Simulation summary

Within r2SCAN, an In atom (bonded to 5 O; 2.50 Å from the defect) at an O vacancy (charge 0; the missing O was bonded to 3 In; nearest metals In at 1.3 Å, In at 1.9 Å, In at 2.5 Å, In at 3.6 Å and In at 3.6 Å) in amorphous oxide with a metal composition of In:Ga:Zn = 10:1:1 (remark: not checked against measurements; a learned potential made the glass; includes a lasting rearrangement of the glass; with the core hole its sign may differ) is found to have an In 1s binding energy shift without final-state effects, relative to the In average in the defect-free film of 0.00 eV and an initial-state ΔBE(In 1s) vs. the same atom without the defect of 0.50 eV.